First-principles data

crystal	space group	functional	volume [Å³ per atom]
ZnHg3S4	P-43m	PET-OMat-S (machine-learned potential)	25.1